Simulation summary

According to r2SCAN+rVV10 with HSE06 band edges, orthorhombic Ba2PdF6 (100) covered by rock-salt LiF (100) has a valence offset (film less substrate) of -1.62 eV and a conduction offset (film less substrate) of 6.20 eV.
According to r2SCAN+rVV10 with HSE06 band edges, tetragonal Ca2ZnN2 (110) covered by orthorhombic CuSbS2 (001) has a valence offset (film less substrate) of -0.822 eV and a conduction offset (film less substrate) of -0.781 eV.
At the r2SCAN+rVV10 with HSE06 band edges level, orthorhombic Sb2Se3 (100) covered by trigonal Pr2O2S (01-11) (remark: 4f levels left out) shows a valence offset (film less substrate) of -0.977 eV and a conduction offset (film less substrate) of 1.56 eV.
According to r2SCAN+rVV10 with HSE06 band edges, rhombohedral Sb2TeSe2 (0001) covered by cubic GeTe (100), fit 2 has a valence offset (film less substrate) of 0.773 eV and a conduction offset (film less substrate) of 0.550 eV.
At the r2SCAN+rVV10 with HSE06 band edges level, P63/mmc InGaO3(0001) on P63/mmc MoS2(0001) shows a valence offset (film less substrate) of -3.79 eV and a conduction offset (film less substrate) of -1.94 eV.
At the r2SCAN+rVV10 with HSE06 band edges level, P-3m1 Ge2As2Te5(0001) on R-3m TlErS2(0001) (remark: 4f levels left out) shows a valence offset (film less substrate) of -0.293 eV and a conduction offset (film less substrate) of -1.65 eV.
According to r2SCAN+rVV10 with HSE06 band edges, cubic Si (100) covered by tetragonal LaCuOS (001), fit 2 has a valence offset (film less substrate) of -0.276 eV and a conduction offset (film less substrate) of 1.46 eV.
According to r2SCAN+rVV10 with HSE06 band edges, rhombohedral GeTe (11-20) covered by β-KBiS2 (11-20) has a valence offset (film less substrate) of -1.83 eV and a conduction offset (film less substrate) of -0.840 eV.
At the r2SCAN+rVV10 with HSE06 band edges level, Pbcn MgTe2O5(010) on Fd-3m Ge(111) shows a valence offset (film less substrate) of -1.97 eV and a conduction offset (film less substrate) of 0.628 eV.
According to r2SCAN+rVV10 with HSE06 band edges, tetragonal CdZnTe2 (100) [zincblende (110)] covered by rhombohedral BiAlO3 (11-20), fit 2 has a valence offset (film less substrate) of -2.42 eV and a conduction offset (film less substrate) of -0.270 eV.
At the r2SCAN+rVV10 with HSE06 band edges level, tetragonal SnO2 (110) covered by hexagonal AlN (10-10), fit 3 shows a valence offset (film less substrate) of 1.03 eV and a conduction offset (film less substrate) of 3.82 eV.
At the r2SCAN+rVV10 with HSE06 band edges level, C2/c LiTa3O8(110) on Pca21 ZrO2(100), fit 2 shows a valence offset (film less substrate) of -0.339 eV and a conduction offset (film less substrate) of -0.935 eV.
At the r2SCAN+rVV10 with HSE06 band edges level, perovskite KMgH3 (110) covered by cubic PbSe (100) shows a valence offset (film less substrate) of 1.48 eV and a conduction offset (film less substrate) of -1.83 eV.
According to r2SCAN+rVV10 with HSE06 band edges, cubic GaAs (110) covered by monoclinic ScAl3N4 (010) [wurtzite (11-20)] has a valence offset (film less substrate) of -2.18 eV and a conduction offset (film less substrate) of 1.55 eV.
At the r2SCAN+rVV10 with HSE06 band edges level, orthorhombic Bi2O2S (110) covered by cubic AlAs (100) shows a valence offset (film less substrate) of 1.31 eV and a conduction offset (film less substrate) of 1.95 eV.
At the r2SCAN+rVV10 with HSE06 band edges level, rhombohedral InSe (0001) covered by cubic GaAs (111)B shows a valence offset (film less substrate) of 1.35 eV and a conduction offset (film less substrate) of 1.54 eV.
According to r2SCAN+rVV10 with HSE06 band edges, kesterite Cu2ZnSnS4 (001) covered by cubic Cu3TaSe4 (100) has a valence offset (film less substrate) of -0.978 eV and a conduction offset (film less substrate) of 0.0874 eV.
At the r2SCAN+rVV10 with HSE06 band edges level, rock-salt MgO (100) covered by tetragonal MnF2 (110) shows a valence offset (film less substrate) of 0.134 eV and a conduction offset (film less substrate) of -1.74 eV.
At the r2SCAN+rVV10 with HSE06 band edges level, Pbcm CaNb2O4(010) on I4/mcm SrS2(100) shows a valence offset (film less substrate) of 0.996 eV and a conduction offset (film less substrate) of 0.713 eV.
At the r2SCAN+rVV10 with HSE06 band edges level, tetragonal CaO2 (001) covered by tetragonal HgCdTe2 (001) [zincblende (100)] shows a valence offset (film less substrate) of 1.77 eV and a conduction offset (film less substrate) of -2.91 eV.
According to r2SCAN+rVV10 with HSE06 band edges, tetragonal SnO2 (110) covered by trigonal La2O2Se (0001) has a valence offset (film less substrate) of 2.43 eV and a conduction offset (film less substrate) of 2.84 eV.
At the r2SCAN+rVV10 with HSE06 band edges level, Aea2 Si2CN4(100) on I-42m Cu2CdSiTe4(110) shows a valence offset (film less substrate) of -2.12 eV and a conduction offset (film less substrate) of 2.51 eV.
According to r2SCAN+rVV10 with HSE06 band edges, cubic GaAs (111)B covered by trigonal Pr2O2S (0001) (remark: 4f levels left out) has a valence offset (film less substrate) of -1.56 eV and a conduction offset (film less substrate) of 1.01 eV.
At the r2SCAN+rVV10 with HSE06 band edges level, orthorhombic RuGa2 (001) covered by rhombohedral RbHoS2 (0001) (remark: 4f levels left out) shows a valence offset (film less substrate) of -0.539 eV and a conduction offset (film less substrate) of 2.03 eV.